First-principles data

formula  space group  system  method  carbon–nitrogen bond distance in the defect center [Å]
HfO2  Pca21  C on O's site next to N on O's site, charge +1, at a 4-fold site of O, C1 symmetry  HSE06 at r2SCAN's lattice  1.318